[r2SCAN+rVV10] bilayer InSiS3: normal stiffness = 47.8 GPa/nm, shear stiffness = 10.1 GPa/nm, gap between the layers' outermost nuclei = 3.20 Å
[r2SCAN+rVV10] two-layer FeCl₂ (remark: this method failed a lab check: normal stiffness): normal stiffness = 46.9 GPa/nm
[r2SCAN+rVV10] two-layer Ti₂SbTe₂: normal stiffness = 55.5 GPa/nm, shear stiffness = 20.0 GPa/nm, gap between the layers' outermost nuclei = 3.22 Å
[r2SCAN+rVV10] bilayer VSe2Br2: normal stiffness = 43.0 GPa/nm, shear stiffness = 10.6 GPa/nm, gap between the layers' outermost nuclei = 2.46 Å